DFT results

Se8 Sn3 Ti1 (P2/m) (uniaxial strain ε = +2.4% along [100]) was studied in r2SCAN, where its density of states within about 0.4 eV of the Fermi energy equals 0.231 states/eV per atom.